## Ti2WAl9 (P4/mmm), Zr substituting for Ti, 1 in 4
DFT-PBEsol results
energy of substitution: -0.3 eV

## O7 Si2 Sn1 Zn1 (#5), Sb(Si) center, 1/6 substitution
PBE+D3 results
remark: doubtful: it includes the strain energy of another functional's geometry
energy of substitution: 6.7 eV

## monoclinic zirconium oxide (#14), Nb(Zr) center, 1/8 substitution
DFT-PBEsol results
energy of substitution: 3.2 eV

## H4CoO2Cl2 (C2/m), Ni substituting for Co, 1 in 4
TPSS results
remark: doubtful: it includes the strain energy of another functional's geometry
energy of substitution: 0.1 eV

## moissanite-6H (carborundum), P(C) center (site 2 of 3), 1/24 substitution
MACE-MPA-0 (machine-learned potential) results
energy of substitution: 2.3 eV

## Co4 Nb1 Ta1 (#216), Mo(Nb) center, 1/4 substitution
PET-OMat-S (machine-learned potential) results
energy of substitution: 0.5 eV

## cubic SrF2 (Fm-3m), S substituting for F, 1 in 16
DFT (LDA) results
remark: doubtful: it includes the strain energy of another functional's geometry
energy of substitution: 7.5 eV

## Al1 In2 N4 Y1 (#6), Pb(Y) center, 1/4 substitution
MACE-MPA-0 (machine-learned potential) results
energy of substitution: 4.4 eV

## Ag3 Br2 Cl1 (#164), Hg(Ag) center (next to 3 Br and 3 Cl), 1/12 substitution
PET-OMat-S+D3(BJ) (machine-learned potential) results
energy of substitution: 0.5 eV

## C1 Li1 (#71), Ca(Li) center, 1/16 substitution
DFT-PBEsol results
energy of substitution: 0.7 eV

## elemental selenium (#152), Sb(Se) center, 1/27 substitution
SevenNet-0+D3(BJ) (machine-learned potential) results
energy of substitution: -0.1 eV

## As1 Ga2 In1 Sb2 (#156), Se(Sb) center (next to 1 Ga and 3 In), 1/8 substitution
DFT-PBE results
energy of substitution: -0.7 eV